Simulation summary

ordered Sn0.5Ge0.5O2(100) (space group I-4m2, no. 119), 3.9 Å slab
functional: DFT (PBEsol)
surface energy σ: 0.75 J/m2

MoNbW(010) (space group Fmm2, no. 42), 4.5 Å slab
functional: PET-OMAD-S (machine-learned potential)
surface energy σ: 2.78 J/m2